Calculated properties

Within B2GP-PLYP-D3(BJ)//ωB97X-D3(BJ), the gas-phase dissociative electron attachment e⁻ + Ti(OMe)3 → Ti(OMe)2⁻ + OCH3 (remark: not checked against measurements; spin-contaminated) is found to have a reaction threshold energy from thermochemistry at 0 K of 4.25 eV.
the gas-phase dissociative ionization e⁻ + nBuSH → nPr + CH2SH⁺ + 2 e⁻ (parent molecule: 1-butanethiol) was studied in PBE0-D3(BJ)//ωB97X-D3(BJ) (remark: not checked against measurements), where its reaction threshold energy from thermochemistry at 0 K equals 11.04 eV.
OH⁻ formation from PdO(OH) by gas-phase DEA with loss of neutral PdO was studied in PBE0-D3(BJ)//ωB97X-D3(BJ) (remark: not checked against measurements), where its reaction threshold energy from thermochemistry at 0 K equals 1.17 eV.
dissociative ionization of gaseous VO(OH)3 by electron impact to give VO(OH)2 + OH⁺ + 2 e⁻ was studied in PBE0-D3(BJ)//ωB97X-D3(BJ) (remark: not checked against measurements), where its reaction threshold energy from thermochemistry at 0 K equals 16.86 eV.